We ran r2SCAN on ordered In0.25Ga0.25Al0.5P0.5Sb0.25As0.25 in Cm and found that its minimum first-shell distance around Ga is 2.448 Å and its first-shell Ga bond distance (max.) is 2.584 Å.

When RbHgCO3F in P-6m2 is calculated with SevenNet-0 (machine-learned potential), the V/N is 16 Å³/atom.

We ran G0W0+BSE on post-perovskite aluminum oxide and found that its n_BSE(589 nm) is 1.770. Experimentally, Al2O3 (phase not stated) has a refractive index of 1.76 (mean index).

When CaCoF5 in C2/m (-3% biaxial strain in the (001) plane, other dimensions held) is calculated with r2SCAN (remark: doubtful: a control may not isolate what it is meant to, or may not be quite as described), the ⟨d_NN⟩ is 1.917 Å and the minimum first-shell distance around Co is 1.833 Å.